DFT results

PET-OMat-S (machine-learned potential) gives Rb₂NaLiS₂ in P-4m2, #115 a bulk modulus B of 23 GPa.
GFN1-xTB (tight binding) gives ordered Ga₀.₄Al₀.₆As in Cm, #8 a bulk modulus B of 62 GPa.
rVV10 predicts that NbPt₂Se₄Te₂ in C2/m, #12 has a bulk modulus B of 39 GPa.
PET-MAD-S 1.6+D3(BJ) (machine-learned potential) predicts that Hf₂S₄BrCl₃ in P1, #1 has a bulk modulus B of 24 GPa.
DFT (PBEsol) gives MgCuGa in I4mm a bulk modulus B of 73 GPa.
DFT (PBEsol) predicts that Hf2CN4 in P-3m1 has a bulk modulus B of 177 GPa.
SevenNet-l3i5 (machine-learned potential) gives Ti₄NbV₃Si₄ in I-42m, #121 a bulk modulus B of 166 GPa.
MACE-MPA-0 (machine-learned potential) gives Zn₃IrSn₈ in Pm-3m, #221 a bulk modulus B of 54 GPa.
HSE12s gives MgScInGa in Pmmm, #47 a bulk modulus B of 67 GPa.
MACE-MPA-0 (machine-learned potential) predicts that CdZn₃Se₃Te in Cm, #8 has a bulk modulus B of 46 GPa.
PET-OMat-S (machine-learned potential) predicts that CaAuLiGe₂ in I-4m2, #119 has a bulk modulus B of 61 GPa.
PET-OMat-S (machine-learned potential) gives Ga₂Al₂BP₅ in R3m, #160 a bulk modulus B of 87 GPa.